| Compound | Space group | System | Functional | Remark | DOS within ~0.4 eV of E_F [states/eV per atom] |
|---|---|---|---|---|---|
| RuRhAl2 | Fm-3m, #225 | - | r²SCAN-L | doubtful | 0.385 |
| Rh3Se8 | R-3, #148 | Ga on the Rh site, 1/9 substitution | PBEsol | - | 0.352 |